First-principles data

[DD-PBE0 on HSE06 geometries] zinc-blende GaAs (F-43m), vanadium (V, which isn't a vacancy) on Ga's site, charge -1, spin 3/2, about C3v symmetry, nucleus: Ga with 4 As at 2.44 to 2.47 Å, 3.98 Å from the atom with the most spin, mean of 6 alike (remark: the isotropic part lacks core polarization): A_iso(⁶⁹Ga) = 38.4 MHz, ⁶⁹Ga anisotropic hyperfine parameter b (A∥ = a + 2b) = 0.69 MHz
[r2SCAN on HSE06 geometries] GaN, Fe_Ga–N_i pair, charge +2, spin 2, about C1 symmetry, nucleus: Ga with 4 N at 1.93 to 1.96 Å, 3.18 Å from the atom with the most spin (remark: may be spin-contaminated; the isotropic part lacks core polarization; in a test radical the isotropic part was over 25% off the all-electron value): A_iso(⁶⁹Ga) = 8.89 MHz, ⁶⁹Ga anisotropic hyperfine parameter b (A∥ = a + 2b) = 1.29 MHz
[DD-PBE0 on HSE06 geometries] monoclinic Ga2O3, In_Ga–Zn_Ga pair, charge 0, spin 1/2, on the Ga site with 4 O at a mean 1.84 Å and the Ga site with 6 O at a mean 2.00 Å, about Cs symmetry, nucleus: Ga with 4 O at 1.83 to 1.87 Å, 4.44 Å from the atom with the most spin, mean of 2 alike (remark: the isotropic part lacks core polarization): A_iso(⁶⁹Ga) = -2.92 MHz, ⁶⁹Ga anisotropic hyperfine parameter b (A∥ = a + 2b) = 0.73 MHz